Simulation summary

## C₄H₆Mn₂O₆ (P2₁/c)
r2SCAN+U+rVV10 results
average volume of manganese atoms by Bader partitioning: 10.2 Å3
average volume of hydrogen atoms by Bader partitioning: 5.9 Å3
average volume of carbon atoms by Bader partitioning: 6.5 Å3
average volume of oxygen atoms by Bader partitioning: 14.8 Å3

## Pd₂RuTe₂ (Ibam)
r2SCAN results
average volume of palladium atoms by Bader partitioning: 18.1 Å3
average volume of ruthenium atoms by Bader partitioning: 16.1 Å3
average volume of tellurium atoms by Bader partitioning: 22.6 Å3